Simulation summary

Cd2MnTe3 (space group I-4m2); derived from the RPA on the spins' coupling (on r2SCAN+U's orbitals); lead of the best antiparallel order over parallel spins by the RPA: 19 meV per magnetic atom
huntite-type lanthanum iron borate; derived from the RPA on the spins' coupling (on r2SCAN+U's orbitals); lead of the best antiparallel order over parallel spins by the RPA: 13 meV per magnetic atom
Mn3Si2Se6 (space group P-31c); derived from the RPA on the spins' coupling (on r2SCAN+U's orbitals); lead of the best antiparallel order over parallel spins by the RPA: 31 meV per magnetic atom
iron pyroborate (Fe2B2O5) (space group P-1); derived from the RPA on the spins' coupling (on r2SCAN+U's orbitals) (remark: too small to rank the orders); lead of the best antiparallel order over parallel spins by the RPA: 3 meV per magnetic atom
V2ScO6 (space group Cm); derived from the RPA on the spins' coupling (on r2SCAN+U's orbitals) (remark: too small to rank the orders); lead of the best antiparallel order over parallel spins by the RPA: 0.1 meV per magnetic atom
CrReOF5·4H2O (space group P21); derived from the RPA on the spins' coupling (on r2SCAN+U's orbitals) (remark: too small to rank the orders); lead of the best antiparallel order over parallel spins by the RPA: 0.2 meV per magnetic atom
V2SiO4 (space group Fd-3m); derived from the RPA on the spins' coupling (on r2SCAN+U's orbitals); lead of the best antiparallel order over parallel spins by the RPA: 315 meV per magnetic atom
Sc2Co2O3Se2 (space group Immm); derived from the RPA on the spins' coupling (on r2SCAN+U's orbitals); lead of the best antiparallel order over parallel spins by the RPA: 50 meV per magnetic atom
MnMgCa3O6 (space group R-3c); derived from the RPA on the spins' coupling (on r2SCAN+U's orbitals); lead of the best antiparallel order over parallel spins by the RPA: 6.4 meV per magnetic atom
GaFe3Li4O8 (space group R-3m); derived from the RPA on the spins' coupling (on r2SCAN+U's orbitals) (remark: too small to rank the orders); lead of the best antiparallel order over parallel spins by the RPA: 1.6 meV per magnetic atom
thortveitite-type manganese pyrovanadate; derived from the RPA on the spins' coupling (on r2SCAN+U's orbitals) (remark: too small to rank the orders); lead of the best antiparallel order over parallel spins by the RPA: 0.6 meV per magnetic atom
Mn3Li4O8 (space group R-3m); derived from the RPA on the spins' coupling (on r2SCAN+U's orbitals) (remark: too small to rank the orders); lead of the best antiparallel order over parallel spins by the RPA: -2 meV per magnetic atom
Cr3SeI4Cl3 (space group P3m1); derived from the RPA on the spins' coupling (on r2SCAN+U's orbitals) (remark: too small to rank the orders); lead of the best antiparallel order over parallel spins by the RPA: 0.4 meV per magnetic atom
Mn2VO7P (space group Cm); derived from the RPA on the spins' coupling (on r2SCAN+U's orbitals) (remark: too small to rank the orders); lead of the best antiparallel order over parallel spins by the RPA: 1.7 meV per magnetic atom
CoAs2O6 (space group P-31m); derived from the RPA on the spins' coupling (on r2SCAN+U's orbitals); lead of the best antiparallel order over parallel spins by the RPA: 5 meV per magnetic atom
Mo2Ca3O7 (space group Cc); derived from the RPA on the spins' coupling (on r2SCAN+U's orbitals); lead of the best antiparallel order over parallel spins by the RPA: 73 meV per magnetic atom
CuC4H4O4·H2O (space group P-1); derived from the RPA on the spins' coupling (on r2SCAN+U's orbitals); lead of the best antiparallel order over parallel spins by the RPA: 13 meV per magnetic atom
Mo2Ba3O8 (space group C2); derived from the RPA on the spins' coupling (on r2SCAN+U's orbitals); lead of the best antiparallel order over parallel spins by the RPA: 2 meV per magnetic atom
cubic CrSr2SbO6; derived from the RPA on the spins' coupling (on r2SCAN+U's orbitals); lead of the best antiparallel order over parallel spins by the RPA: 6 meV per magnetic atom
CuCdF4 (space group I4/mcm); derived from the RPA on the spins' coupling (on r2SCAN+U's orbitals) (remark: too small to rank the orders); lead of the best antiparallel order over parallel spins by the RPA: -0.7 meV per magnetic atom
CaV4O9 (space group P4/n); derived from the RPA on the spins' coupling (on r2SCAN+U's orbitals); lead of the best antiparallel order over parallel spins by the RPA: 8.4 meV per magnetic atom
Na3FeO3 (space group P21/c); derived from the RPA on the spins' coupling (on r2SCAN+U's orbitals); lead of the best antiparallel order over parallel spins by the RPA: 132 meV per magnetic atom
chromium sulfide chloride (CrSCl) (space group Pmmn); derived from the RPA on the spins' coupling (on r2SCAN+U's orbitals) (remark: too small to rank the orders); lead of the best antiparallel order over parallel spins by the RPA: -0.9 meV per magnetic atom
VBaOF4 (space group Fdd2); derived from the RPA on the spins' coupling (on r2SCAN+U's orbitals) (remark: too small to rank the orders); lead of the best antiparallel order over parallel spins by the RPA: 0.0 meV per magnetic atom